trigonal GaBP2 (P3m1) (+2.4% biaxial strain in the (0001) plane) was studied in SCAN, where its hole effective mass (harmonic mean over directions) equals 0.312 m_e, its E(ε) − E(0) equals 14.13 meV per atom and its average in-plane normal stress (+ tensile, − compressive) equals 5.749 GPa.
wurtzite cadmium selenide was studied in LDA, where its hole effective mass (harmonic mean over directions) equals 0.141 m_e. In the lab, it shows a hole mass of 0.6 m_e (density-of-states).
SiSn (P-6m2) was studied in LDA (remark: doubtful: the gap is so narrow that the bands may be inverted), where its hole effective mass (harmonic mean over directions) equals 0.131 m_e.
Within PBEsol, rock-salt barium sulfide (+0.75% biaxial strain in the (111) plane) is found to have a hole effective mass (harmonic mean over directions) of 0.548 m_e, a VRH shear modulus G of 25.71 GPa, an E_VRH of 64.79 GPa, an E(ε) − E(0) of 0.725 meV per atom and an average in-plane normal stress (+ tensile, − compressive) of 0.531 GPa.
marcasite-type RuP2 (Pnnm) was studied in PBEsol (remark: doubtful), where its hole effective mass (harmonic mean over directions) equals 0.257 m_e.
Within r2SCAN, B3 aluminum phosphide (+1% biaxial strain in the (001) plane, other dimensions held) is found to have a hole effective mass (harmonic mean over directions) of 0.361 m_e, an E(ε) − E(0) of 2.544 meV per atom and an average in-plane normal stress (+ tensile, − compressive) of 1.973 GPa.
Within LDA, zinc-blende SiGe (+1% biaxial strain in the (001) plane, other dimensions held) is found to have a hole effective mass (harmonic mean over directions) of 0.158 m_e, an E(ε) − E(0) of 2.563 meV per atom and an average in-plane normal stress (+ tensile, − compressive) of 1.948 GPa.
Within PBEsol, trigonal ScAl2N3 (P3m1) (+2% uniaxial strain along [0001]) (remark: doubtful) is found to have a hole effective mass (harmonic mean over directions) of 1.014 m_e.